Computed values

With WC, we obtain for Li2HgGeS2Se2 in Fmm2 an average electron effective mass of 0.17 mₑ.

Calculations on GaIn₃S₄ in P3m1, No. 156 with PBEsol+D3(BJ) yield an average electron effective mass of 0.15 mₑ.

With SCAN+rVV10, we obtain for RbCs₃Se₂ in P4̄m2, No. 115 an average electron effective mass of 0.33 mₑ.

Calculations on ThRhSb in F-43m with PBEsol yield an average electron effective mass of 0.32 mₑ.

With MS1, we obtain for lanthanum pyrosilicate in C2/m, No. 12 an average electron effective mass of 0.70 mₑ.

Calculations on Mg₄KPAs₂ in P4/mmm, No. 123 (P = 4 GPa) with GLLB-SC yield an average electron effective mass of 0.34 mₑ.

Calculations on chalcopyrite magnesium germanium diphosphide ((001) in-plane biaxial strain of +2%) with SCAN yield an average electron effective mass of 0.36 mₑ.

With LDA, we obtain for InCuC₄N₄ in P4̄3m, No. 215 an average electron effective mass of 2.15 mₑ.